Simulation summary

| Crystal | Symmetry | System | measured | Theory | Remark | net magnetization [μ_B/atom] |
|---|---|---|---|---|---|---|
| TiFe5Co6 | P2/m | +0.75% shear strain between [001] and [010] | - | DFT-LDA | - | 1.75 |
| Rb2AgVO4 | Cmc21 | - | - | r2SCAN meta-GGA | - | 0.00 |
| Heusler VMn2Al | Fm-3m | - | saturation moment per atom 0.485 μB (L21, 5 K) | DFT-LDA | doubtful | 0.49 |
| YVO3 | Imma | - | - | GGA-PBEsol | - | 0.40 |
| Mn2STe | Pm | - | - | GGA-PBEsol | - | 0.00 |
| EuSrAsI | R3m | - | - | r2SCAN meta-GGA | - | 1.75 |
| Na2CaCoF7 | Ima2 | - | - | r2SCAN meta-GGA | - | 0.36 |
| TiFeO3 | R3c | (0001) plane strained biaxially by +1% | - | GGA-PBEsol | - | 0.00 |
| Gd2Pt2Cd | P4/mbm | - | - | PBE+U | - | 2.96 |
| magnetite (triiron tetraoxide) | - | - | saturation moment per atom 0.6 μB (spinel, from saturation magnetisation) | DFT-LDA | - | 0.56 |
| olivine LiFeAsO4 | Pnma | - | - | PBE+U | - | 0.00 |
| Zr3Ti3CrN7 | Cm | - | - | r2SCAN meta-GGA | - | 0.17 |